Computed values

We ran RPBE at r²SCAN's lattice on the vacancy–H complex (v(In)–H(i)) in bixbyite indium(III) oxide (charge -2, C1 symmetry, local vibrational mode: the highest of 3, mainly a stretch of O-H) (remark: rough, as the stretch pulls hard on its neighbours) and found that its ν_harm is 3048 1/cm.
We ran PBEsol at r²SCAN's lattice on the B–C complex (B(Si)–C(N)) in β-silicon nitride (charge +1, C1 symmetry, local vibrational mode: the highest of 3) (remark: may lie within the host's longitudinal optical band) and found that its ν_harm is 1158 1/cm.
We ran HSE06 at r²SCAN's lattice on the B–Pt complex (B(Si)–Pt(Si)) in c-silicon (charge 0, Cs but nearly C3v symmetry, local vibrational mode: the highest of 2, mainly a stretch of Si-B) and found that its harmonic frequency calculated in the 64-atom host supercell with one k-point is 656 1/cm.
When a H interstitial defect (H(i)) in ferroelectric orthorhombic hafnia (charge +1, C1 symmetry, local vibrational mode: the 3rd highest of 3, a bend or wag of H across its bond to O) is calculated with PBEsol at r²SCAN's lattice (remark: may lie within the host's longitudinal optical band), the ν_harm is 804 1/cm.
When gaseous InOI⁻ (doublet, anion of: iodooxoindium) is calculated with ωB97X-D3(BJ), the harmonic wavenumber of normal mode 1 of 3 in order of increasing frequency is 81 1/cm, the harmonic wavenumber of normal mode 2 of 3 in order of increasing frequency is 144 1/cm and the harmonic wavenumber of normal mode 3 of 3 in order of increasing frequency is 539 1/cm.
When the band of the bend of OH bonded to Hf and Si (mixed with the bend of OH bonded to Si; motion of the slab's own bonds; the higher in wavenumber of 2 such; 2 modes per cell) at the reacting site before the step Hf-O-H* + SiCl4 → Hf-O-SiCl3* + HCl (earlier: HfCl4 binds at O-H and loses Cl as HCl, then H2O replaces the grafted group's Cl with OH, releasing HCl (three times)) on α-cristobalite SiO2(101) with 4.9 single silanols per nm² (1.6 nm² cell) is calculated with r²SCAN+rVV10 (remark: such values missed their lab check in r2SCAN+rVV10), the harmonic freq. (intensity-weighted avg.) is 1004 1/cm.
We ran r²SCAN+rVV10 on the band of the antisymmetric deformation of CH3 bonded to N (mixed with the antisymmetric deformation of CH3 bonded to Si; 4 modes per cell) at the reacting site after the step O-H* + SiMe2(NMe2)2 → O-SiMe2(NMe2)* + HNMe2 on hydroxylated α-Al2O3(0001), with 15.3 bridging OH per nm² (1.4 nm² cell) (remark: such values missed their lab check in r2SCAN+rVV10; the product may have lower forms) and found that its harmonic freq. (intensity-weighted avg.) is 1492 1/cm and its harmonic vibrational frequency upon H-to-D isotopic substitution is 1073 1/cm.
When gaseous S2F2⁺ (doublet, cation of: disulfur difluoride) is calculated with ωB97X-D3(BJ), the harmonic wavenumber of normal mode 1 of 6 in order of increasing frequency is 145 1/cm, the harmonic wavenumber of normal mode 2 of 6 in order of increasing frequency is 246 1/cm, the harmonic wavenumber of normal mode 3 of 6 in order of increasing frequency is 377 1/cm, the harmonic wavenumber of normal mode 4 of 6 in order of increasing frequency is 574 1/cm, the harmonic wavenumber of normal mode 5 of 6 in order of increasing frequency is 874 1/cm and the harmonic wavenumber of normal mode 6 of 6 in order of increasing frequency is 923 1/cm.